Simulation summary

Sr3Zn4Al4 in I-43m was studied in r2SCAN meta-GGA, where its ⟨q_Bader⟩(Sr) equals 1.31 e, its ⟨q_Bader⟩(Zn) equals -1.50 e and its ⟨q_Bader⟩(Al) equals 0.52 e.
Rb6PbCl8 in R-3 was studied in r2SCAN+rVV10, where its electron band mass equals 2.60 m_e.